Computed values

Cd1 Pd2 Zn1 (Fm-3m) by SCAN -> cell volume per atom 15.4 Å³ per atom